Calculated properties

At the SevenNet-0 (machine-learned potential) level, P-site Sn (Sn_P) (site 2 of 2) in Al3 As1 P2 (P21) (sublattice concentration 1/16) shows a substitution energy of 1.99 eV.